Calculated properties

Calculations on SnC(11-20) in R-3m (d_slab = 7.1 Å) with r²SCAN+rVV10 yield a N(E) within ~0.2 eV of EF of 0.155 states/eV per atom.

With r²SCAN+D3(BJ)-ATM, we obtain for BeP2 in P21/c an average volume per atom of 16.0 Å3/atom.

Calculations on Sr-site Y in SrMgPt2Zn in I-4m2 (1 out of 5) with PBEsol yield a substitutional energy of -0.51 eV.

Calculations on a neutral Ta vacancy (6-fold site) in Ti3Ta3C4Si2 in P-3m1 (48-atom cell) with r2SCAN yield an average nearest-neighbor outward relaxation at the defect site of 0.067 Å and a maximum host-atom displacement Δr_max of 0.091 Å.

With HSE06, we obtain for Si substituting for As (next to 3 Ga and 1 In) in In3GaPAs3 in P3m1 (1 in 12) a calculated largest energy gap near the Fermi level of 0.623 eV and a calculated energy gap between occupied and unoccupied states of 0.000 eV.

Calculations on Cd-site vanadium (site 3 of 3) in ordered Mg0.25Cd0.75Te in Pm (1 out of 12) with PBEsol yield a M_tot per cell of 3 μB and a maximum local spin moment of 2.492 μB.

With HSE06, we obtain for stannite Cu2HgGeTe4(100) (d_slab = 6.1 Å) an E_vac − E_CBM of 4.27 eV.

With WC, we obtain for the neutral Cd vacancy (site 1 of 6) in ordered Cd0.75Zn0.25S in P3m1 (48-atom simulation cell, with respect to the elemental phases) (remark: doubtful: it includes the strain energy of another functional's geometry) a formation energy E_f of 4.17 eV.

With LDA, we obtain for BaHg2(110) in Imma (d_slab = 10.8 Å) a N(E) within ~0.2 eV of EF of 0.775 states/eV per atom.

With MS1, we obtain for BaSrMgAs2 in Cmc21 (remark: doubtful: it includes the strain energy of another functional's geometry) an enthalpy of formation of -1.17 eV/atom.

Calculations on Ge-site Si (site 1 of 3) in Ca2Zn3GaGe4 in C222 (1 out of 12) with PBEsol yield a N(E) within ~0.4 eV of EF of 0.238 states/eV per atom.

With PBEsol, we obtain for Cd4SSeTe2 in P-4m2 a calculated largest energy gap near the Fermi level of 0.423 eV and a calculated energy gap between occupied and unoccupied states of 0.423 eV.

Calculations on Sn-site vanadium in Ca2SnO4 in Imma (1 out of 4) with TASK yield a M_tot per cell of 1 μB and a maximum local spin moment of 1.127 μB.

Calculations on PuOCl(100) in P4/nmm (d_slab = 9.8 Å) with PBEsol+U+SOC (remark: doubtful: it includes the strain energy of another functional's geometry) yield a surface energy σ of 0.81 J/m2.

Calculations on Sn-site As in AuCu5Sn6 in R-3 (1 out of 12) with r2SCAN yield a substitutional energy of 0.25 eV.

Calculations on CaMnRhP2 in I-4m2 with MS-B86bl yield a N(E) within ~0.2 eV of EF of 0.397 states/eV per atom.

Calculations on the neutral Tl vacancy (site 1 of 2) in FrTl3I4 in Cmmm (32-atom simulation cell, with respect to the elemental phases) with PBEsol yield a formation energy E_f of 1.85 eV.

Calculations on Zr6AlAs2 in P-62m with r²SCAN+D3(BJ) yield a N(E) within ~0.2 eV of EF of 0.284 states/eV per atom.

With rev-vdW-DF2, we obtain for NbW2 in P-3m1 a N(E) within ~0.2 eV of EF of 0.453 states/eV per atom and a ⟨vF⟩ of 7.897 10⁵ m/s.

With HSE06, we obtain for Fe3Pt4Cu in P4/mmm a N(E) within ~0.4 eV of EF of 0.427 states/eV per atom, a spin polarisation near the Fermi level of -47.72 % and a maximum local spin moment of 3.546 μB.

Calculations on a neutral Te vacancy in SnGeSeTe in Pm (32-atom cell, from the pure elements) with optB88-vdW yield a formation energy E_f of 1.76 eV.

Calculations on WMnFeAl(110) in F-43m (d_slab = 8.2 Å) with PBEsol yield a mean nearest-neighbor separation of 2.454 Å, a distance between the top and bottom atomic planes of the slab of 6.522 Å and a minimum distance between any two atoms of 2.414 Å.

Calculations on a (100) surface slab of CaY2Zn2 (approximately 12 Å thick, indexed in the ordered unit cell, with Sc on the outermost Y sites) with HSE06 yield a N(E) within ~0.2 eV of EF of 0.779 states/eV per atom.

Calculations on Cs4Cu3AgO4 in Fmm2 with PBEsol yield a calculated electronic band gap of 0.98 eV.

Calculations on PdAg3 in P63/mmc with r2SCAN yield a N(E) within ~0.4 eV of EF of 0.266 states/eV per atom.

With HSE06, we obtain for neutral Si on the Pt site (12-fold site) in SrPt3Si2 in P63/mmc (36-atom simulation cell, with respect to the elemental phases) (remark: doubtful: it includes the strain energy of another functional's geometry) a formation energy E_f of 1.53 eV.

Calculations on Si-site Bi (next to 6 Ti) in WTi5C4Si2 in P3m1 (1 out of 8) with HSE06 yield a substitutional energy of 1.49 eV.

With r2SCAN, we obtain for Sr4Pd5Zn3 in P-6m2 a unit cell dimension a of 4.416 Å and a c of 16.90 Å.

With HSE06, we obtain for Pt8PdCu2 in C2/m a calculated electronic band gap of 0.00 eV.

With BLYP, we obtain for Sr2AgGa(010) in Amm2 (d_slab = 9.1 Å) (remark: doubtful) a N(E) within ~0.2 eV of EF of 0.747 states/eV per atom.

Calculations on Cl substituting for Se in RbCrSe2 in P-3m1 (1 in 18) with M05 (remark: doubtful) yield a calculated largest energy gap near the Fermi level of 1.327 eV and a calculated energy gap between occupied and unoccupied states of 1.327 eV.

With r2SCAN, we obtain for LiAuBr2 in R-3m a calculated electronic band gap of 2.91 eV.